DFT results

Task: estimate the r²SCAN+D3(BJ) result for a 2D sheet of γ-GaSe (2 layers).
Answer: average nearest-neighbor distance 2.446 Å, z_max − z_min of the atomic positions 12.80 Å and average layer-to-layer distance 8.049 Å

Q: What does GGA-PBE give for the (100) surface of Na2BiSbO4 in C2 (14.7 Å film)?
A: The average nearest-neighbor distance is 2.130 Å, the separation of the film's two opposite outermost atomic planes is 13.86 Å and the minimum atomic pair distance r_min is 1.986 Å.

Q: What does GGA-PBEsol give for a (11-20)-oriented ordered Mg0.75Zn0.25O surface in R-3m (7.5 Å film)?
A: The average nearest-neighbor distance is 2.035 Å, the separation of the film's two opposite outermost atomic planes is 5.926 Å and the minimum atomic pair distance r_min is 1.981 Å.

Q: What does GGA-PBE give for a 2D sheet of Ti2Sn2S4TeSe3?
A: The average nearest-neighbor distance is 2.534 Å, the z_max − z_min of the atomic positions is 3.277 Å, the unit-cell parameter a is 7.224 Å, the lattice constant b is 13.17 Å, the average distance from Se to its 3 nearest neighbors is 2.690 Å and the average distance from Te to its 3 nearest neighbors is 2.906 Å.